TiGeSi (F222), +1% biaxial strain in the (001) plane
functional: DFT-PBEsol
lattice parameter along the a axis: 4.926 Å
unit-cell parameter b: 8.446 Å
lattice parameter c: 8.587 Å
crystal density: 5.525 g/cm3
mean NN distance: 2.572 Å
distance from silicon to the closest atom in its first coordination shell: 2.570 Å

Mg14CuCoO16 (P4/mmm), -3% biaxial strain in the (001) plane
functional: DFT-PBEsol
lattice parameter along the a axis: 8.185 Å
lattice parameter c: 4.271 Å
crystal density: 4.172 g/cm3
mean NN distance: 2.033 Å
distance from cobalt to the closest atom in its first coordination shell: 2.034 Å
first-shell Co bond distance (max.): 2.135 Å